First-principles data

β-Si3N4(0001) with 6.0 NH2 and 6.0 NH per nm², band of the antisymmetric Si-N stretch of NH bonded to two Si (one mode per cell) at the reacting site before the step Ru(dmbd)(CO)3 → Ru(dmbd)(CO)2* + CO (dmbd = 2,3-dimethylbutadiene), 1.5 nm² cell | rev-vdW-DF2 (remark: such values missed their lab check in r2SCAN+rVV10; less sure, as it couples to atoms that were held) | harmonic wavenumber: 926 cm-1
bare GaN(10-10), band of the skeletal bend at N bonded to two C, Ga and Hf (mixed with the skeletal bend at Ga bonded to four N; one mode per cell) at the reacting site after the step Hf(NMe2)4 → Hf(NMe2)3* + NMe2*, 1.0 nm² cell | rev-vdW-DF2 (remark: the product may have lower forms) | harmonic wavenumber: 467 cm-1
bare molybdenum (110) substrate, band of the antisymmetric C-H stretch of CH3 bonded to N (2 modes per cell) at the reacting site before the step NMe2* → NMe* + CH3* (earlier: NMe2 is adsorbed alone), computational cell 1.1 nm² in area | r²SCAN+rVV10 (remark: such values missed their lab check in r2SCAN+rVV10) | mean harmonic wavenumber weighted by IR intensity: 3029 cm-1 | ν_anh (Morse estimate): 2875 cm-1 | vibrational wavenumber in the harmonic approximation with hydrogen exchanged for deuterium: 2246 cm-1
bixbyite In2O3 (Ia-3), N on O's site next to Sn on In's site, charge +1, C1 symmetry, local vibrational mode: the only one | HSE06 at r²SCAN's lattice (remark: its lab check passed, but had no case like this; may lie within the host's longitudinal optical band) | harmonic wavenumber: 658 cm-1
otherwise H-terminated Si(001)-2×1, band of the Si-Ge stretch of GeH3 bonded to Si (mixed with the motion of the slab's own bonds; one mode per cell) at the reacting site after the step Ge2H6(g) → GeH3* + GeH3* (at the two atoms of one dimer (bare Si and bare Sn)), computational cell 2.4 nm² in area | r²SCAN+rVV10 (remark: the product may have lower forms; less sure, as it couples to atoms that were held) | harmonic wavenumber: 412 cm-1 | vibrational wavenumber in the harmonic approximation with hydrogen exchanged for deuterium: 415 cm-1
OH-terminated α-cristobalite SiO2(101) with 4.9 single Si-OH groups per nm², loss peak (mostly the antisymmetric C-H stretch of CH3 bonded to Si) in the infrared difference spectrum (after less before, reacting groups only, field normal to the surface, 20 cm-1 line width) of the step O-SiMe3* + SiCl4 → O-SiCl3* + SiMe3Cl (earlier: SiMe3(NMe2) binds at O-H and loses NMe2 as HNMe2), computational cell 1.6 nm² in area | r²SCAN+rVV10 (remark: such values missed their lab check in r2SCAN+rVV10; the product may have lower forms) | harmonic wavenumber: 3097 cm-1
Si0.5Ge0.5(100) bearing OH at the Si end and H at the Ge end of each dimer, zigzagging along the dimer row, band of the rock of CH3 bonded to N (mixed with the antisymmetric deformation of CH3 bonded to N; the highest in wavenumber of 3 such; 3 modes per cell) at the reacting site after the step O-H* + Hf(NMe2)4 → O-Hf(NMe2)3* + HNMe2, computational cell 1.2 nm² in area | PBEsol (remark: one random arrangement of the alloy; the product may have lower forms) | mean harmonic wavenumber weighted by IR intensity: 1235 cm-1
4H-SiC(0001) surface with each topmost Si atom terminated by one OH group, band of the Si-O stretch of OH bonded to Mo and Si (2 modes per cell) at the reacting site after the step O-H* + MoO2Cl2 → O-MoO2Cl* + HCl, computational cell 1.0 nm² in area | r²SCAN+rVV10 (remark: an idealized termination; the product may have lower forms) | mean harmonic wavenumber weighted by IR intensity: 794 cm-1
monoclinic hafnium dioxide (P21/c, #14), S-Mg pair (S(O)–Mg(Hf)), charge +2, at a 3-fold site of O, C1 symmetry, local vibrational mode: the highest of 2, mainly a stretch of O-S | HSE06 at r²SCAN's lattice (remark: its lab check passed, but had no case like this) | harmonic wavenumber: 964 cm-1
alpha-Al2O3 (R-3c), C on Al's site next to C on Al's site, charge -2, Ci symmetry, local vibrational mode: the 2nd highest of 5, shared by the defect's C and C | RPBE at r²SCAN's lattice (remark: its lab check passed, but had no case like this) | harmonic wavenumber: 1462 cm-1
2H-tungsten(IV) selenide (P63/mmc, #194), N-N pair (N(Se)–N(Se)), 2H polytype, at the measured lattice, charge 0, Cs symmetry, local vibrational mode: the 8th highest of 8, mostly of atoms other than the defect's N and N, in a phonon gap | r²SCAN (remark: its lab check passed, but had no case like this) | harmonic wavenumber: 160 cm-1
bare aluminum (111) substrate, band of the twist of CH2 bonded to C and Ru (mixed with the rock of CH2 bonded to C and Ru; the higher in wavenumber of 2 such; one mode per cell) at the reacting site after the step Ru(dmbd)(CO)3 → Ru(dmbd)(CO)2* + CO* (dmbd = 2,3-dimethylbutadiene), computational cell 1.1 nm² in area | rev-vdW-DF2 (remark: such values missed their lab check in r2SCAN+rVV10; the product may have lower forms) | harmonic wavenumber: 815 cm-1
bare ruthenium (0001) substrate, band of the symmetric Ru-Si stretch of SiH bonded to three Ru (one mode per cell) at the reacting site before the step SiH2* → SiH* + H* (earlier: SiH4 dissociates at its bond to H, then the fragment gives H to the face), computational cell 1.0 nm² in area | rev-vdW-DF2 (remark: such values missed their lab check in r2SCAN+rVV10; one H had left the Si atom beforehand, which the equation doesn't show) | harmonic wavenumber: 416 cm-1
bare Cu(111), band of the C-O stretch of CO bonded to Mo (the higher in wavenumber of 2 such; one mode per cell) at the reacting site after the step Mo(CO)6 → Mo(CO)5* + CO*, 0.9 nm² cell | rev-vdW-DF2 (remark: such values missed their lab check in r2SCAN+rVV10; the product may have lower forms) | harmonic wavenumber: 2049 cm-1
beta-gallia, Zn-Si pair (Zn(Ga)–Si(Ga)), charge 0, at a 4-fold site of Ga, C1 symmetry, local vibrational mode: the 3rd highest of 4, mainly a stretch of O-Si | r²SCAN (remark: its lab check passed, but had no case like this; may lie within the host's longitudinal optical band) | harmonic wavenumber: 855 cm-1 | harmonic vibrational frequency with silicon-30 substituted for the defect's silicon-28 atom: 847 cm-1 | harmonic wavenumber after ¹⁶O → ¹⁸O isotopic substitution of one oxygen atom 1.66 Å from the defect's silicon: 835 cm-1
2H-molybdenum(IV) sulfide, H-vacancy pair (H(i)–Va(S)), 2H polytype, at the measured lattice, charge +1, C3v symmetry, local vibrational mode: the 2nd highest of 2, 2-fold degenerate | RPBE | harmonic wavenumber: 781 cm-1
amorphous InGaZnO4 surface with 6.9 OH groups per nm², band of the O-H stretch of OH bonded to Ga (one mode per cell) at the reacting site before the step O-H* + HfCl4 → O-HfCl3* + HCl, computational cell 1.2 nm² in area | PBEsol (remark: such values missed their lab check in r2SCAN+rVV10; one small patch, and a learned potential made the glass) | harmonic wavenumber: 3717 cm-1
Ge(100)-(2×1):H with one H bonded to each Ge of every dimer, band of the C-C stretch of CH3 bonded to C (mixed with the rock of CH3 bonded to C; one mode per cell) at the reacting site after the step Ge-H* + Hf(NEtMe)4 → Ge-NEtMe* + HfH(NEtMe)3, computational cell 1.3 nm² in area | r²SCAN+rVV10 (remark: the product may have lower forms) | harmonic wavenumber: 1073 cm-1
tungstenite (tungsten(IV) sulfide) (P63/mmc, #194), H-Mo pair (H(i)–Mo(W)), 2H polytype, at the measured lattice, charge +1, Cs symmetry, local vibrational mode: the 2nd highest of 5 | HSE06 | harmonic wavenumber: 1598 cm-1
cubic Y2O3 (Ia-3), N on O's site next to Si on Y's site, charge +3, C1 symmetry, local vibrational mode: the 2nd highest of 5 | r²SCAN (remark: its lab check passed, but had no case like this) | harmonic wavenumber: 904 cm-1 | harmonic vibrational frequency with silicon-30 substituted for the defect's silicon-28 atom: 891 cm-1 | harmonic wavenumber after ¹⁶O → ¹⁸O isotopic substitution of one oxygen atom 1.64 Å from the defect's silicon: 889 cm-1
hydroxylated hexagonal La2O3(0001) surface with 10.0 OH/nm², band of the bend of OH bonded to three La (mixed with the antisymmetric La-O stretch of O bonded to Hf and three La; skeletal bend at La bonded to eight O; the 4th highest in wavenumber of 4 such; one mode per cell) at the reacting site before the step O-H* + O-HfCl3* → (O)2HfCl2* + HCl (earlier: HfCl4 binds at O-H and loses Cl as HCl), computational cell 1.2 nm² in area | rev-vdW-DF2 (remark: such values missed their lab check in r2SCAN+rVV10; one of several forms of this termination; less sure, as it couples to atoms that were held) | harmonic wavenumber: 412 cm-1
bare iridium (111) substrate, band of the rock of GeH3 bonded to Ir (mixed with the bend of IrH bonded to 9 Ir; 2 modes per cell) at the reacting site after the step GeH4 → GeH3* + H*, computational cell 1.0 nm² in area | r²SCAN+rVV10 (remark: such values missed their lab check in r2SCAN+rVV10; the product may have lower forms) | mean harmonic wavenumber weighted by IR intensity: 466 cm-1 | vibrational wavenumber in the harmonic approximation with hydrogen exchanged for deuterium: 335 cm-1
zinc-blende GaP (F-43m), N on P's site next to interstitial H, charge -1, C2v symmetry, local vibrational mode: the highest of 6, an asymmetric Ga-H-Ga stretch | PBEsol at r²SCAN's lattice (remark: the cell may be too small) | harmonic vibrational frequency (64-site supercell, single k-point): 1258 cm-1
wurtzite ZnO (P63mc), Li on Zn's site next to interstitial Li, charge 0, Cs symmetry, local vibrational mode: the 2nd highest of 8, shared by the defect's Li and Li | r²SCAN (remark: its lab check passed, but had no case like this; the structure may be metastable in r2SCAN) | harmonic wavenumber: 653 cm-1 | harmonic ω, ⁷Li→⁶Li at both defect Li sites: 684 cm-1